DFT results

Compound; Theory; Remark; Result
Fm-3m ZrN(100) on Immm Rb2PtS2(001); r2SCAN+rVV10; this method failed a lab check: work of separation; work of separation 0.374 J/m²
Ag(111)/GeAsSe(001) interface, fit 2; r2SCAN+rVV10 with HSE06 band edges; this method failed a lab check: a barrier's change between two metals on one substrate; "electron barrier 0.581 eV; hole barrier 1.70 eV"
Nb₃Al₂C(100) on top of cubic TaN(100); r2SCAN+rVV10; -; "work of separation 3.58 J/m²; shortest distance across 2.08 Å; contact potential 0.766 eV"
In(110)/InSe(0001) [P6̄m2] interface; r2SCAN+rVV10 with HSE06 band edges; this method failed a lab check: a barrier's change between two metals on one substrate; "electron barrier -0.158 eV; hole barrier 1.26 eV"
LaYO₃(001) on top of Xe(110); r2SCAN+rVV10; -; "work of separation 0.228 J/m²; shortest distance across 3.48 Å; interface dipole 0.669 eV"
AlSi₃ on top of a-HfO₂; r2SCAN with HSE06 band edges; "a learned potential made the glass; doubtful"; hole barrier 4.44 eV
Fm-3m SrO(100) on P-3m1 La2O3(01-11); r2SCAN+rVV10; -; "work of separation 0.883 J/m²; shortest distance across 2.37 Å; interface dipole -0.701 eV"
2D heterostructure CdCl₂/SnSb₂Te₄; HSE06 with r2SCAN's spin-orbit shift; -; "computed lower sheet's gap 0.585 eV; computed upper sheet's gap 5.39 eV"